Computed values

r2SCAN meta-GGA gives NbVS2 (Pnma) an average volume per atom of 15.8 A^3/atom. r2SCAN meta-GGA gives Ni₂CuZn₆ (P3̄m1, #164) an average volume per atom of 12.5 A^3/atom.